Calculated properties

DFT-r2SCAN predicts that calcium at an interstitial site ($\mathrm{Ca_{i}}$) in ScAl$_{3}$N$_{4}$ (Cm) has an insertion voltage for a single Ca atom of -2.80 V, an excess volume of the cell with one added Ca atom over the pristine cell of 27.1 Å³ and a ΔM$_{tot}$ of the cell on adding one Ca atom of 2 μ_B.
DFT-r2SCAN gives calcium at an interstitial site ($\mathrm{Ca_{i}}$) in HfZr$_{2}$N$_{4}$ (Cmcm) (remark: may include the filling of a band) an insertion voltage for a single Ca atom of -1.74 V.